r²SCAN predicts that LaRu3B2 (#191) has a mean net atomic charge of La from Bader analysis of 1.39 e, a mean net atomic charge of Ru from Bader analysis of -0.25 e and a mean net atomic charge of B from Bader analysis of -0.32 e.
r2SCAN+rVV10 predicts that LuPS4 (#2) has a mean net atomic charge of Lu from Bader analysis of 2.00 e, a mean net atomic charge of P from Bader analysis of 1.59 e and a mean net atomic charge of S from Bader analysis of -0.90 e.